{"compound": "orthorhombic ordered ScMg0.5Zn0.5AlO4", "space_group": "Imm2, No. 44", "method": "SCAN", "remark": "doubtful: it includes the strain energy of another functional's geometry", "enthalpy of mixing ΔH_mix from the Imma end members ScZnAlO4 and ScMgAlO4 [meV atom⁻¹]": -1.212}